Simulation summary

[r2SCAN+rVV10] SiO2 (amorphous, dried, strained and exposed Si, free OH: 1.4/nm²), C atom (bonded to 3 H and C) of intact adsorbed BuPO3H2, coverage = 0.69/nm2 (remark: one small patch, and a learned potential made the glass; the surface is metastable, as it has a lower form; at best metastable, as a reacted form is lower): d(C–H) = 1.09 Å, bonded C–C distance = 1.52 Å, perpendicular height above the outermost heavy atom of the adsorbate-free substrate = 2.8 Å